Calculated properties

With r2SCAN, we obtain for TiTa2Nb2 (C2/m) an electric field gradient V_zz at Ti of 0.72 ×10²¹ V/m², an EFG asymmetry parameter η at the Ti site of 0.34, an abs(C_Q) for Ti of 4.28 MHz, a max. NQR freq. (Ti) of 0.907 MHz, an electric field gradient V_zz at Ta of 2.40 ×10²¹ V/m² and an EFG asymmetry parameter η at the Ta site of 0.48.

With r2SCAN shifted to the HSE06 gap, we obtain for F6 Fr2 Zn1 (Fm-3m, no. 225) a direct-transition absorption coefficient α(589 nm) of 3.2 per μm and an ideal solar cell efficiency for a 0.5 μm thick absorber with direct absorption only of 19.9 %.

With r2SCAN+rVV10, we obtain for Cl4 F2 Np1 Rb2 (C2/m, no. 12) a formation energy per atom of -2.78 eV per atom.

With r2SCAN+U+rVV10, we obtain for Cl8 Fe1 Hg2 K1 (P-1, no. 2) an electron density-of-states effective mass of 14 mₑ, an effective density of states in the conduction band at 300 K of 1.3e+21 per cm³, an energy difference from the first conduction band to the next with the same spin of 0.02 eV, a hole eff. mass of 3.3 mₑ, a hole density-of-states effective mass of 5.6 mₑ and a 300 K effective density of valence-band states N_V of 3.3e+20 per cm³.

With r2SCAN, we obtain for Ga2 Pd2 Sc1 Sn1 (P-3m1, no. 164) an absorption cross section per unit volume of a small sphere in water from 400 to 700 nm of 21 μm²/μm³ and an absorption cross section per unit volume of a small sphere in water from 700 to 1350 nm of 4.5 μm²/μm³.

With r2SCAN, we obtain for Hf2Ni2Pd2InAl (P-4m2) an unscreened intraband plasma energy of 4.34 eV, a first (lowest) plasmon energy of 13.99 eV, a solar absorptance α_s (opaque) of 45 %, a visible transmittance T_vis at a film thickness of 10 nm of 37 %, a spectral width of the hyperbolic regime of 0.00 eV and a mean interband ε″ (800–2500 nm) of 32.

Calculations on I5 La1 Sr1 (P21/m, no. 11) with r2SCAN+rVV10 yield an abs(C_Q) for La of 24.7 MHz and a max. NQR freq. (La) of 5.03 MHz.

With r2SCAN, we obtain for Na3 Pu2 S6 Zr1 (C2/m, no. 12) a DOS at E_F with SOC of 0.38 per eV per atom.

With r2SCAN, we obtain for Au1 Ca2 Ga3 (Pmm2, no. 25) a single-crystal elastic constant C44 of 55.6 GPa, a single-crystal elastic constant C55 of 35.2 GPa and a single-crystal elastic constant C66 of 39.1 GPa.

With r2SCAN, we obtain for Ga1 Ru3 Y4 (P4/mmm, no. 123) a spectral width of the hyperbolic regime of 0.00 eV and a mean interband ε″ (800–2500 nm) of 28.

With r2SCAN, we obtain for Cu4 Ni1 (R-3m, no. 166) an unscreened intraband plasma energy of 7.29 eV, a minimum unscreened plasma energy over polarizations of 6.87 eV, a first (lowest) plasmon energy of 10.56 eV, a −Re(ε)/Im(ε) at a wavelength of 633 nm of 0.84, a solar absorptance α_s (opaque) of 26 % and a visible transmittance T_vis at a film thickness of 10 nm of 30 %.

With r2SCAN+rVV10, we obtain for Bi1 Ge1 Mg2 (R3m, no. 160) an electron occupation of the 6p subshell per bismuth atom of 4.0 and a mean energy of the filled bismuth 6p states measured from the Fermi level of -2.52 eV.

With r2SCAN, we obtain for Ge1 Ni2 Pt6 (C2/m, no. 12) an intraband plasma frequency of 3.78 eV, a Fermi velocity v_F (rms) of 3.24 ×10⁵ m/s, a bulk resistivity × electron mean free path of 13.1 ×10⁻¹⁶ Ω m², a ħω_p,min of 3.46 eV, a ħω_p (max) of 4.19 eV and a best-axis ρλ of 11.5 ×10⁻¹⁶ Ω m².

Calculations on V6InGa (Pm-3) with r2SCAN yield a V 3d partial density of states at the Fermi level per eV per V atom of 0.74, an In 5s partial density of states at the Fermi level per eV per In atom of 0.012, an In 5p partial density of states at the Fermi level per eV per In atom of 0.24, a Ga 4s partial density of states at the Fermi level per eV per Ga atom of 0.013 and a Ga 4p partial density of states at the Fermi level per eV per Ga atom of 0.20.

With HSE06, we obtain for Na2ZrSb2Se6 (C2/m) a computed energy gap of 1.59 eV.

With r2SCAN, we obtain for Hf6AlN (R-3) an intraband plasma frequency of 2.77 eV, a Fermi velocity v_F (rms) of 2.69 ×10⁵ m/s, a bulk resistivity × electron mean free path of 18.2 ×10⁻¹⁶ Ω m², a ħω_p,min of 2.52 eV, a ħω_p (max) of 3.21 eV and a best-axis ρλ of 12.8 ×10⁻¹⁶ Ω m².